DFT results

formula  space group  theory  result
YCaSr2S4  P2/m  r2SCAN  elastic constant C46 16.1 GPa
C5H11NO2S  P2_1  r2SCAN+rVV10  Bader volume averaged over C sites 7.8 Å3; Bader volume averaged over H sites 5.2 Å3; Bader volume averaged over O sites 17.1 Å3; Bader volume averaged over N sites 12.9 Å3; Bader volume averaged over S sites 27.2 Å3
Ca2CuP  Amm2  r2SCAN  Cu 3d orbital occupancy per atom 9.8; copper 3d band centre (filled states only, Fermi level at zero) -2.96 eV; P 3p orbital occupancy per atom 4.8; phosphorus 3p band centre (filled states only, Fermi level at zero) -2.69 eV
Pd2LaGeSb  P4/nmm  HSE06  calculated band gap 0.0 eV